DFT results

β-Ga2O3:Br (C2/m) with [Br] = 3.2×10²¹ cm⁻³ (5.56% of the O sites), periodic array of neutral dopants, site beside 3 Ga (1 of them tetrahedral), at the undoped r2SCAN lattice, no spin-orbit coupling | TASK on r2SCAN geometries (remark: the same calculation in HSE06 missed its lab check; forms that distort the whole host were lower) | calculated change in the band gap on doping (between the host-like band edges) -0.421 eV
ZnInGaO4 (space group No. 160), P atom occupying an In lattice site, ordered structure, +2 charge state | hybrid DFT (HSE06) (remark: its small supercell probably lowers the symmetry) | on-site force constant of P (softest direction) 24.1 eV/Å² | on-site force constant of P (intermediate direction) 27.6 eV/Å² | on-site force constant of P (stiffest direction) 27.8 eV/Å²
the gas-phase dissociative electron attachment e⁻ + Mo(NtBu)2H → Mo(NtBu)H⁻ + NtBu | ωB97M-V//ωB97X-D3(BJ) (remark: not checked against measurements; a ground state's spin is unsure) | thermochemical threshold energy at 0 K 3.77 eV
amorphous InGaZnO_x (In/Ga/Zn molar ratio 5/1/6), Zn atom (bonded to 4 O at 1.93 to 2.03 Å), quenched structure 1, no defects | DFT (r2SCAN) (remark: such values missed their lab check; a learned potential made the glass) | quadrupole coupling C_Q of ⁶⁷Zn -14.0 MHz | field-gradient asymmetry η 0.65
a-WO3 surface (4.1 OH nm⁻²) representing the native oxide of tungsten, reaction [C4H10O3P]* + Ru(tmm)(CO)3 → [C4H10O3P]Ru(tmm)(CO)2* + CO (Ru(tmm)(CO)3 = tricarbonyl(trimethylenemethane)ruthenium) at a full inhibitor layer of butylphosphonic acid (bound by BuPO3H2 + OH* → PC4H10O3* + H2O; 1.4 per nm²), less one molecule per cell,, supercell area of 1.46 nm² | optB88-vdW//r2SCAN+rVV10 (remark: not checked against measurements; an unconfirmed saddle; one patch of a glass that a learned potential made) | transition-state energy (relative to the separated reactants) 1.27 eV | activation barrier (from the adsorbed state) 2.18 eV
gas-phase dissociative electron attachment e⁻ + TiCpCl3 → TiCpCl2⁻ + Cl | B2GP-PLYP-D3(BJ)//ωB97X-D3(BJ) (remark: not checked against measurements) | thermochemical threshold energy at 0 K 2.51 eV
CaRh2Si2 (space group No. 139), at the r2SCAN equilibrium geometry | HSE06 + Boltzmann transport with a constant relaxation time (remark: the same calculation in r2SCAN missed its lab check on Hall coefficients for a constant mean free path; the mean Hall coefficient's sign depends on the scattering that is assumed) | ordinary weak-field Hall coefficient at 295 K (negative if electron-like) (field along a) 3.17 ×10⁻¹⁰ m³/C | ordinary weak-field Hall coefficient at 295 K (negative if electron-like) (field along c) -0.470 ×10⁻¹⁰ m³/C | ordinary weak-field Hall coefficient at 295 K (negative if electron-like) (averaged over directions) 1.95 ×10⁻¹⁰ m³/C
bixbyite Y2O3, pair made of a N atom occupying an O lattice site and an Y vacancy, most stable configuration of each charge state | DD-r2SCAN (remark: not checked against measurements) | relaxation volume (charge +1, Fermi level at the valence band top) -0.4 Å³ | relaxation volume (charge +1, Fermi level at the conduction band bottom) 4.3 Å³
CHCCH(ads) → CHC(ads) + CH(ads) on Cu(111) | harmonic transition-state theory on r2SCAN+rVV10//rev-vdW-DF2 (remark: the same calculation in rev-vdW-DF2 missed its lab check on barriers) | log10 of the forward rate constant in s⁻¹ (200 °C) -5.1 | log10 of the forward rate constant in s⁻¹ (300 °C) -1.9 | log10 of the forward rate constant in s⁻¹ (400 °C) 0.4 | log10 of the backward rate constant in s⁻¹ (300 °C, per site at unit coverages) 6.0
amorphous HfO2 film surface with an areal OH density of 6.7/nm², reaction O-H* + Hf(NMe2)4 → O-Hf(NMe2)3* + HNMe2 (Hf(NMe2)4 = tetrakis(dimethylamido)hafnium) at a full inhibitor layer of acetylacetone (enol) (bound by Hacac + OH* → C5H7O2* + H2O; 3.3 per nm²), less one molecule per cell,, supercell area of 1.19 nm² | HSE06-D3(BJ)//r2SCAN+rVV10 (remark: not checked against measurements; a surface atom is drawn up, over an unknown barrier; one patch of a glass that a learned potential made) | reaction energy (from the separated reactants to the adsorbed products) -0.39 eV | reaction energy (from the separated reactants to the separated products) 0.09 eV
methylated a-SiO2 (SiOCH model) with 2.8 Si-CH3 and 1.4 OH per nm², reaction [C2H3O2]* + Ru(dmpd)2 → dmpd* + [C2H3O2]Ru(dmpd) (Ru(dmpd)2 = bis(2,4-dimethylpentadienyl)ruthenium) at a full inhibitor layer of acetic acid (bound by AcOH + OH* → C2H3O2* + H2O; 0.7 per nm²), lateral cell area 1.45 nm², under 10 Pa of gas | transition-state theory on ωB97M-V//r2SCAN+rVV10 (remark: not checked against measurements; a higher saddle may lie on the way; a spectator ligand has slipped on or left its metal; from a constrained structure, not a true saddle; one patch of a glass that a learned potential made; the slab may have a lower form; with estimated vibrations) | log10 of the rate constant of the reaction from the adsorbed state in s⁻¹ (250 °C) -22.8
gaseous [AlCl2(SMe)]2 | PBE0-D3(BJ) | dipole moment 0.69 D | HOMO energy -8.49 eV | calculated HOMO-LUMO gap 7.03 eV | zero-point energy 230.5 kJ/mol | standard entropy at 298 K 549 J/(mol K) | harmonic wavenumber of the strongest infrared band 478 cm-1
polar Pca2₁ ZrO2 containing Ca on 3.12% of cation sites together with compensating O-site vacancies on 1.56% of O sites, (111) film, ε_xx = ε_yy = 0%, single SQS cell (Zr31CaO63) | DFT-LDA (remark: not checked against measurements) | mean static permittivity (at fixed strain) 24.7 | static permittivity normal to the film (at fixed strain) 25.2 | mean optical permittivity 5.42 | static permittivity along the long axis a (at fixed strain) 21.1 | static permittivity along b (at fixed strain) 26.2 | static permittivity along the polar axis c (at fixed strain) 26.9
cleavage of adsorbed BH2OC(CF3)(CHC(CF3)(O)) into surface-bound hexafluoroacetylacetonate and BH2 on the (111) face of rhodium, hfac: hexafluoroacetylacetonate | r2SCAN+rVV10//rev-vdW-DF2 (remark: the same calculation in rev-vdW-DF2 missed its lab check; the barrier may be far too high, as the path may not begin at the reactant's lowest pose; the slab's lower magnetic state isn't used) | energy of the transition state relative to the gas-phase reactant -2.43 eV
corundum (Al2O3), Cr atom occupying an Al lattice site, N↑ − N↓ equivalent to 4 μB at q = -1 and 5 μB at q = -2 | hybrid DFT (HSE06) (remark: such energies were too low in their lab check) | vertical photoionization energy (electron release from charge -2) 2.19 eV | vertical emission energy if radiative (hole capture at charge -2) 5.92 eV
the gas-phase dissociative electron attachment e⁻ + Zr(OtBu)4 → Zr(OtBu)3⁻ + OtBu | ωB97M-V//ωB97X-D3(BJ) (remark: not checked against measurements) | thermochemical threshold energy at 0 K 4.72 eV